## LiAgLu2Te4 [P2/m]
SCAN results
remark: doubtful: it includes the strain energy of another functional's geometry
ΔH_mix relative to LiLuTe2 (P-3m1) and AgLuTe2 (P-3m1): 1.564 meV/atom